| Formula | Symmetry | Case | Method | Remark | ΔE<sub>f</sub> [eV] |
|---|---|---|---|---|---|
| ordered In<sub>0.5</sub>Ga<sub>0.5</sub>As | P3m1, no. 156 | neutral antisite Ga on the In sublattice, 36-atom cell, from the pure elements | LDA | doubtful: it includes the strain energy of another functional's geometry | -0.2 |
| HfZrGe2O8 | I-4 | neutral H interstitial, 24-atom cell, from the pure elements | SevenNet-0 (machine-learned potential) | - | 0.9 |
| indium aluminum phosphide (InAl<sub>2</sub>P<sub>3</sub>) | Imm2, no. 44 | neutral vacancy on the P sublattice (next to 2 Al and 2 In), 30-atom cell, from the pure elements | PBEsol | - | 3.1 |
| Ga7AlAs8 | Pm | neutral As vacancy (site 6 of 6), 32-atom cell, from the pure elements | SevenNet-l3i5+D3(BJ) (machine-learned potential) | - | 2.7 |
| GeSb<sub>2</sub>Se<sub>2</sub>Te<sub>2</sub> | R3m, no. 160 | neutral vacancy on the Te sublattice (next to 3 Sb), 28-atom cell, from the pure elements | rVV10 | - | 1.5 |
| ordered Mg<sub>0.25</sub>Cd<sub>0.75</sub>Te | P3m1, no. 156 | neutral vacancy on the Te sublattice (site 1 of 4), 32-atom cell, from the pure elements | PBE | - | 2.6 |
| sodium mercury oxide (Na<sub>2</sub>HgO<sub>2</sub>) | I4/mmm, no. 139 | neutral Li at an interstitial site, 25-atom cell, from the pure elements | r²SCAN+D4 | doubtful: it includes the strain energy of another functional's geometry | -0.6 |
| ordered AlP<sub>0.5</sub>Sb<sub>0.5</sub> | P-4m2, no. 115 | neutral antisite Al on the Sb sublattice, 32-atom cell, from the pure elements | LDA | doubtful: it includes the strain energy of another functional's geometry | 2.5 |
| Li2TaNbO6 | R3 | neutral Li vacancy (site 2 of 2), 40-atom cell, from the pure elements | PBE | doubtful: it includes the strain energy of another functional's geometry | 5.1 |
| 6R-CaSi<sub>2</sub> | R-3m, no. 166 | neutral interstitial Si, 24-atom cell, Si-rich | r2SCAN | - | 2.5 |
| body-centered tetragonal ZnO | - | neutral vacancy on the O sublattice, under +3% of biaxial strain in the (001) plane, 32-atom cell, O-rich | PBEsol | - | 3.9 |
| barium scandium tantalum oxide (Ba<sub>2</sub>ScTaO<sub>6</sub>) | P4/mmm, no. 123 | neutral antisite Sc on the Ba sublattice, 30-atom cell, from the pure elements | PBE | doubtful: it includes the strain energy of another functional's geometry | 0.3 |
| Li-Hf-Rh-In compound LiHf<sub>2</sub>Rh<sub>4</sub>In | R-3m, no. 166 | neutral vacancy on the Rh sublattice (next to 4 Hf, 1 In, 3 Li and 6 Rh), 32-atom cell, from the pure elements | PET-OMAD-S (machine-learned potential) | - | 2.2 |
| Sc-Sn compound ScSn<sub>3</sub> | P6<sub>3</sub>/mmc, no. 194 | neutral C at an interstitial site, 24-atom cell, Sc-rich | MACE-MPA-0 (machine-learned potential) | - | 1.6 |
| GaB<sub>3</sub>As<sub>3</sub>Sb | Pmm2, no. 25 | neutral vacancy on the B sublattice (site 2 of 3), 32-atom cell, from the pure elements | PBE | doubtful: it includes the strain energy of another functional's geometry | 0.3 |
| ordered CdS<sub>0.75</sub>Se<sub>0.25</sub> | P3m1, no. 156 | neutral vacancy on the S sublattice (site 1 of 3), 32-atom cell, from the pure elements | r2SCAN | - | 3.1 |